Within DD-PBE0 on HSE06 geometries, Mg at the Ga position complexed with Cl at the O position in beta-gallium oxide (#12) (charge +1, spin 1/2, on the O site with 3 Ga at a mean 1.91 Å and the Ga site with 6 O at a mean 2.00 Å, about C1 symmetry, nucleus: Mg with 5 O at 1.95 to 2.17 Å and 1 Cl at 2.40 Å, part of the defect, 2.17 Å from the atom with the most spin) is found to have an atomic spin population (Voronoi partitioning) of -0.004 electrons.
Within G0W0@ωB97X-D3(BJ)//ωB97X-D3(BJ), gaseous W(CO)5(thf) (name: pentacarbonyl(tetrahydrofuran)tungsten) (remark: not checked against measurements) is found to have a binding energy of the occupied level numbered 1 from the HOMO, degenerate sets counted once of 7.2 eV, a binding energy of the occupied level numbered 2 from the HOMO, degenerate sets counted once of 7.7 eV, a binding energy of the occupied level numbered 3 from the HOMO, degenerate sets counted once of 11.4 eV, a binding energy of the occupied level numbered 4 from the HOMO, degenerate sets counted once of 13.0 eV, a binding energy of the occupied level numbered 5 from the HOMO, degenerate sets counted once of 13.2 eV and a binding energy of the occupied level numbered 6 from the HOMO, degenerate sets counted once of 13.4 eV.
A Ga atom (bonded to 4 O; to 5 O without the defect; 3.81 Å from the defect) at interstitial H (charge -1; as a hydroxyl; nearest metals In at 2.5 Å, In at 2.6 Å, In at 2.7 Å, In at 2.7 Å and In at 3.0 Å) in amorphous In-Ga-Zn oxide (In:Ga:Zn = 10:1:1) was studied in LAK on r2SCAN geometries (remark: such values missed their lab check; a learned potential made the glass; it may ionize in a larger cell; metals trap two of the electrons, and in HSE06 such forms are almost never as stable as charge +1; includes a lasting rearrangement of the glass), where its quadrupole interaction constant C_Q of the ⁷¹Ga nucleus equals 26.4 MHz.
Within HSE06, Al on Zn's site next to a vacancy of S in zinc-blende ZnS (F-43m) (in its lowest form at each charge) (remark: the pair may not be bound; not checked against measurements) is found to have an E_f(strained) − E_f(unstrained) for q = +1 at E_F = E_VBM, hydrostatic ΔV/V_0 = -1.5% of -53 meV, an E_f(strained) − E_f(unstrained) for q = +1 at E_F = E_VBM, hydrostatic ΔV/V_0 = +1.5% of 38 meV, a strain-induced change in formation energy of the defect in charge state +1 with the Fermi level at the valence band maximum, most favourable orientation, (001) biaxial strain of -2% of -102 meV, a strain-induced change in formation energy of the defect in charge state +1 with the Fermi level at the valence band maximum, most favourable orientation, (001) biaxial strain of +2% of 81 meV, an E_form(ε = -1%) − E_form(ε = 0), uniaxial σ ∥ [110], q = +1, E_F = E_V, lowest-energy orientation of -30 meV and an E_form(ε = +1%) − E_form(ε = 0), uniaxial σ ∥ [110], q = +1, E_F = E_V, lowest-energy orientation of 17 meV.